First-principles data

crystal, space group, system, functional, remark, top zone-centre optical mode [cm^-1]
GaAl4N5, I4/m, -, r²SCAN, without LO-TO splitting, 718
ScRhCuMg, F-43m, -, GGA-PBEsol, without LO-TO splitting, 292
Se2Te2TiZr, "P3m1, no. 156", -, HSE06+D3(BJ), without LO-TO splitting, 312
HfIr, "P4/mmm, no. 123", -, r²SCAN, without LO-TO splitting, 137
Al3La2Pt, "R-3m, no. 166", pressure: 0.5 GPa, HSEsol, without LO-TO splitting, 320
CsCl2, C2/m, -, HISS, without LO-TO splitting, 494
CILaN2, "P21/m, no. 11", -, r²SCAN, without LO-TO splitting, 2017
cesium hexachloroantimonate(V), "R-3, no. 148", -, r²SCAN, without LO-TO splitting, 323
CGe4Si, "P3m1, no. 156", -, GGA-PBEsol, without LO-TO splitting, 633
BrCl2Tl, "Cm, no. 8", pressure: 3 GPa, rVV10, without LO-TO splitting, 239
Cu2HgSiSe4, I-42m, -, GGA-PBEsol, without LO-TO splitting, 400
AsHf, "P4/nmm, no. 129", -, HISS, doubtful: this method may have relaxed the cell to another structure than the given one; without LO-TO splitting, 239